Calculated properties

Within r2SCAN+rVV10, the reaction AsH2C(CH3)3(g) → AsHC(CH3)3* + H* (dissociative adsorption; AsHC(CH3)3 goes to the Ge rest atom and H to the Ge adatom) at an adatom and the nearest rest atom (bare Ge and bare Ge) on clean Ge(111)-2×2 with adatoms (1.66 nm² cell) is found to have a R(As-Ge) in the transition-state geometry, new bond of 2.52 Å, a R(H-Ge) in the transition-state geometry, new bond of 1.92 Å, a d(As–H) at the TS (bond cleaved) of 1.72 Å and a νi(TS), lower bound of 190 cm⁻¹.